{"formula": "MgCuGa₅", "sg": "P4/mmm, tetragonal", "xc": "DFT (r2SCAN)", "modulus of rigidity [GPa]": 9.2, "Young's modulus E [GPa]": 26.3, "Poisson's ratio ν": 0.44, "crystal density [g/cm³]": 6.07, "bulk modulus (K) [GPa]": 69.1, "Ranganathan–Ostoja-Starzewski anisotropy index": 3.5}
{"formula": "SrRuAl₁₁", "sg": "C2/m, monoclinic", "xc": "DFT (r2SCAN)", "modulus of rigidity [GPa]": 49.9, "Young's modulus E [GPa]": 126, "Poisson's ratio ν": 0.26, "crystal density [g/cm³]": 3.60, "bulk modulus (K) [GPa]": 86.6, "Ranganathan–Ostoja-Starzewski anisotropy index": 0.37}
{"formula": "Na₃NpO₄", "sg": "Fmmm, orthorhombic", "xc": "DFT (r2SCAN)", "modulus of rigidity [GPa]": 41.2, "Young's modulus E [GPa]": 104, "Poisson's ratio ν": 0.26, "crystal density [g/cm³]": 5.82, "bulk modulus (K) [GPa]": 68.3, "Ranganathan–Ostoja-Starzewski anisotropy index": 0.66}
{"formula": "Ba₂Pt₂In₃Sn", "sg": "Cm, monoclinic", "xc": "DFT (r2SCAN)", "modulus of rigidity [GPa]": 24.6, "Young's modulus E [GPa]": 64.0, "Poisson's ratio ν": 0.30, "crystal density [g/cm³]": 8.57, "bulk modulus (K) [GPa]": 51.5, "Ranganathan–Ostoja-Starzewski anisotropy index": 0.75}
{"formula": "SrCo₂F₆", "sg": "P3̄1m, trigonal", "xc": "r2SCAN+U", "modulus of rigidity [GPa]": 25.8, "Young's modulus E [GPa]": 69.4, "Poisson's ratio ν": 0.35, "crystal density [g/cm³]": 4.11, "bulk modulus (K) [GPa]": 73.9, "Ranganathan–Ostoja-Starzewski anisotropy index": 1.3}
{"formula": "VW4O12", "sg": "Fmmm", "xc": "r2SCAN+U", "modulus of rigidity [GPa]": 119, "Young's modulus E [GPa]": 289, "Poisson's ratio ν": 0.22, "crystal density [g/cm³]": 7.83, "bulk modulus (K) [GPa]": 170, "Ranganathan–Ostoja-Starzewski anisotropy index": 1.4}
{"formula": "Ti₂Rh₂Au", "sg": "P4/mbm, tetragonal", "xc": "DFT (r2SCAN)", "modulus of rigidity [GPa]": 60.1, "Young's modulus E [GPa]": 163, "Poisson's ratio ν": 0.36, "crystal density [g/cm³]": 10.6, "bulk modulus (K) [GPa]": 188, "Ranganathan–Ostoja-Starzewski anisotropy index": 0.54}
{"formula": "Mn₆Ga₅", "sg": "P6₃/mmc, hexagonal", "xc": "DFT (r2SCAN)", "modulus of rigidity [GPa]": 62.8, "Young's modulus E [GPa]": 151, "Poisson's ratio ν": 0.20, "crystal density [g/cm³]": 6.94, "bulk modulus (K) [GPa]": 83.2, "Ranganathan–Ostoja-Starzewski anisotropy index": 0.02}